compound & system & theory & remark & result \\
\hline
hydroxylated monoclinic ZrO2(001), with 7.5 bridging OH per nm² & N atom (in C6H18HfN3; bonded to 2 C and Hf, and to Zr of the surface) of the adsorbed product of the step O-H* + Hf(NMe2)4 → O-Hf(NMe2)3* + HNMe2, coverage 0.93 per nm² & r2SCAN on r2SCAN+rVV10 geometries & the product may have lower forms & Bader charge of N (ground state) -1.29 e; Bader charge of N (with the core hole, counting its charge) -1.21 e; adsorbate's gain of Bader electrons with the core hole (which overstates the charge transfer) 0.21 \\
gallium mononitride (GaN) & K$_\text{Ga}$ center, charge -2 & r²SCAN & - & Bader charge of N (mean over 4 atoms 2.4 Å from the defect's centre) -1.64 e; Bader charge of Ga (mean over 11 atoms 3.2 Å from the defect's centre) 1.61 e; Bader charge of N (one atom 3.2 Å from the defect's centre) -1.61 e \\